Simulation summary

alpha-MnMoO4 (C2/m) (u: Mn 0.1) was studied in r2SCAN+U with 0.1 eV on Mn, where its overpotential of oxygen evolution equals 0.72 V, its free energy of the step from OH to O equals 1.95 eV and its free energy of adsorbed OH equals 1.00 eV.
CaMoO3 (Pnma) (face: (0 0 1)) was studied in r2SCAN+U, where its overpotential of oxygen evolution equals 1.81 V, its free energy of the step from OH to O equals 0.19 eV and its free energy of adsorbed OH equals -1.06 eV.
Within DFT-r2SCAN, ZnTa2O6 (Pbcn) (face: (0 1 0)) is found to have an overpotential of oxygen evolution of 1.18 V, a free energy of the step from OH to O of 2.41 eV and a free energy of adsorbed OH of 1.66 eV.